Task: estimate the optB88-vdW//r²SCAN+rVV10 result for Si2Cl6 adsorbed on a full inhibitor layer of (dimethylamino)trimethylsilane (bound by SiMe3(NMe2) + H* → SiC3H9* + C2H7N; 2.8 per nm²), less one molecule per cell, on amorphous SiO2 with 4.1 OH per nm² (1.45 nm² cell) (remark: not checked against measurements; one patch of a glass that a learned potential made; the slab has a lower form).
Answer: energy of molecular adsorption, with negative values meaning bound -0.81 eV